Calculated properties

[PBEsol on r2SCAN+rVV10 geometries] (210) slab in vacuum with 16 cation layers cleaved from bulk rock-salt MgO (space group Fm-3m), 2×1 cell, with 2 H2O taken up on each face per 39 Å² cell (remark: not checked against measurements): energy relative to the bulk rock salt (Fm-3m) phase and free H2O at 0 K = 39.2 meV per cation